Calculated properties

Formula & Space group & Case & Theory & Remark & Result \\
\hline
HfVS4 & P-3m1 & Ti substituting for V, 1 in 6 & HSE06+D3(BJ) & - & substitution energy -1.59 eV \\
MgGa12 & Im-3 & neutral Ga-on-Mg antisite, 52-atom cell, Mg-rich & GGA-PBEsol & doubtful: the cell's symmetry or starting geometry may have kept it from a lower structure & defect formation energy 0.54 eV \\
InAgPtSc & - & slab cut parallel to the (110) plane, thickness of about 12 Å, with substitution of the outermost Ag by Li & MS0 & - & DOS within ~0.2 eV of E$_{F}$ 0.497 states/eV per atom \\
MnVCo4Sn6 & Immm & - & GGA-PBEsol & - & volume 17.3 Å^3/atom \\
hexagonal Ni$_{2}$La$_{2}$AsP & P$\bar{6}$m2 & - & r²SCAN & - & volume 19.8 Å^3/atom \\
monoclinic NiZr$_{2}$S$_{4}$ & Cm & (0 1 0) surface plane, 3.6 Å thick film & r2SCAN+rVV10 & - & CBM depth below vacuum 4.39 eV \\
hexagonal NiRbBr$_{3}$ & P6$_{3}$/mmc & (11$\bar{2}$0) surface plane, 10.9 Å thick film & HSE & not the ground state & highest spin magnetic moment among all atomic sites 1.648 μB \\
rhombohedral Bi$_{2}$Mg$_{3}$ & R$\bar{3}$c & (0001) surface plane, 17.2 Å thick film & WC & - & CBM depth below vacuum 4.72 eV \\
monoclinic Pd$_{2}$BaS$_{4}$ & P2$_{1}$/m & Bi$_{S}$ (next to 1 S), 1 out of 16 & LDA & - & cell spin magnetic moment 0.962 μB; highest spin magnetic moment among all atomic sites 0.364 μB \\
cubic Al$_{7}$Cu & Fm$\bar{3}$m & - & r²SCAN & doubtful: the k-mesh, or the interpolation on it, may be too coarse & DOS within ~0.4 eV of E$_{F}$ 0.322 states/eV per atom \\
triclinic Fe$_{2}$Cs$_{2}$TeI$_{7}$ & P1 & middle pair & TASK & not the ground state; doubtful: the run may have ended in a false, metastable or unconverged electronic or spin state & cell spin magnetic moment 20 μB; highest spin magnetic moment among all atomic sites 3.857 μB \\
SbSe2 & R-3m & sheet, 1 layer & r2SCAN+rVV10 & - & work function 5.42 eV \\